Computed values

1. PdGe (palladium monogermanide) (space group No. 129): r2SCAN meta-GGA density of states N(E) averaged over approximately E<sub>F</sub> ± 0.2 eV 0.220 states/eV per atom, average Fermi velocity 8.327 10⁵ m/s, orientationally averaged unscreened plasma frequency 5.498 eV, ω<sub>p</sub> (basal plane) 5.187 eV, intraband plasma frequency ω<sub>p</sub> (E ∥ c) 6.073 eV, product of resistivity and electron mean free path, averaged over directions 16.68 10⁻¹⁶ Ω m²
2. SrCuGe (space group No. 194), (11-20) in-plane biaxial strain of +0.8%: HSE06 hybrid DFT (remark: without LO-TO splitting) highest phonon wavenumber at q = 0 (without LO–TO splitting) 215 1/cm
3. AcSBr (space group No. 129): DFT (PBEsol) C<sub>13</sub> 28.43 GPa, C<sub>33</sub> 88.50 GPa, C<sub>44</sub> 11.62 GPa, Hill-averaged Poisson ratio 0.342, longitudinal wave velocity of the polycrystalline aggregate 3.505 km/s, isotropic aggregate V<sub>S</sub> 1.719 km/s
4. Ni<sub>4</sub>Se<sub>3</sub>O (space group No. 121): r²SCAN+rVV10 density of states N(E) averaged over approximately E<sub>F</sub> ± 0.4 eV 0.797 states/eV per atom
5. NaLaO<sub>2</sub> (sodium lanthanum oxide) (space group No. 160): DFT (PBEsol) lowest q = 0 optical phonon frequency ν<sub>opt</sub> (minus sign if imaginary) 44.20 1/cm, average ε<sub>∞</sub> 3.776, long-wavelength index of refraction (isotropic average) 1.943, double refraction (n<sub>e</sub> − n<sub>o</sub>) -0.274
6. Ta2WPtSe8 (space group P3m1): r²SCAN+rVV10 volume per atom 22 A^3/atom
7. BaPbTi<sub>2</sub>O<sub>6</sub> (space group No. 99): r2SCAN meta-GGA theoretical lowest direct band-gap energy E<sub>dir</sub> 2.643 eV
8. Cd4S3O (space group P-43m): HSE06 hybrid DFT (remark: doubtful: it includes the strain energy of another functional's geometry) mixing energy relative to CdS and CdO in the F-43m structure 44.54 meV atom⁻¹
9. TaCoSi (space group F-43m): EV93 (remark: doubtful) directional harmonic mean hole mass ⟨1/m<sub>h</sub>*⟩⁻¹ 1.223 m0
10. ordered W<sub>1.5</sub>Mo<sub>1.5</sub>Al (space group No. 115): r2SCAN meta-GGA density of states N(E) averaged over approximately E<sub>F</sub> ± 0.2 eV 0.815 states/eV per atom
11. L12 NbRu3 (space group Pm-3m), +2% uniaxial strain along [001]: DFT (PBEsol) density of states N(E) averaged over approximately E<sub>F</sub> ± 0.2 eV 1.090 states/eV per atom, average Fermi velocity 4.866 10⁵ m/s, strain-induced change in total energy 4.176 meV atom⁻¹, uniaxial stress (tension positive) 5.074 GPa
12. TaRuIrCo (space group No. 47): PET-OMat-S (machine-learned potential) E<sub>f</sub> -0.4 eV per atom